DFT results

Q: What does DD-RSH-CAM give for Al4B6O15 (R3)?
A: The calculated band gap is 10.47 eV.

Task: estimate the HSEsol result for Ga₆Ba₄O₁₃ (Iba2).
Answer: magnetic moment 0.00 μB per atom

Q: What does r2SCAN+rVV10 give for Mn₂B₃ (Cmcm)?
A: The shear modulus is 182 GPa and the Young's modulus is 432 GPa.

Task: estimate the r2SCAN+rVV10 result for interstitial N in Hg2BeTe3 (Cmc21) (remark: may include the filling of a band).
Answer: binding energy of one added N atom -1.74 eV

Task: estimate the DFT-r2SCAN result for distrontium iridium tetroxide (I4/mmm).
Answer: density 7.39 g/cm³, energy above competing phases 26 meV/atom, cohesive energy 5.33 eV/atom and states at Fermi level 0.30 per eV per atom

Q: What does r2SCAN+rVV10 give for WZrO₄ (I4₁/amd)?
A: The largest atomic moment is 1.06 μB, the magnetisation is 0.00 T and the lead of parallel spins over the best other order is -4 meV per magnetic atom.

Q: What does DFT-PBEsol give for Pt₄Ni₃ (R3)?
A: The volume is 13.2 Å³ per atom.

Task: estimate the r2SCAN+rVV10 result for YAsTe (Pnma).
Answer: formation energy -1.39 eV per atom

Q: What does DFT-r2SCAN give for monoclinic barium disilicate?
A: The formation energy is -3.17 eV per atom.
As measured, BaSi2O5 (Pnma) has a formation enthalpy of -2553.1 kJ/mol (298 K).

Q: What does DFT-r2SCAN give for NaTl-type CdLi?
A: The bulk modulus is 39 GPa.

Q: What does DFT-r2SCAN give for a (101) slab of CoTaSi (Pnma) (no spin)?
A: The work function is 4.24 eV.

Q: What does r2SCAN, without spin-orbit coupling, over all directions give for Zn₄SrO₅ (P3m1)?
A: The electron effective mass is 0.38 electron masses.

Task: estimate the DFT-r2SCAN result for B33 NiHf (Cmcm).
Answer: magnetic moment 0.00 μB per atom

Task: estimate the r2SCAN+rVV10 result for Sc5Se4S (I4/m).
Answer: density 4.83 g/cm³, energy above competing phases 37 meV/atom, cohesive energy 5.40 eV/atom and states at Fermi level 0.38 per eV per atom

Task: estimate the DFT-PBEsol result for a (112) slab of Pd₂YSi₂ (I4/mmm).
Answer: surface energy 1.56 J/m²

Task: estimate the DFT-r2SCAN result for Ti₂MgN₃ (Pnma).
Answer: magnetic moment 0.00 μB per atom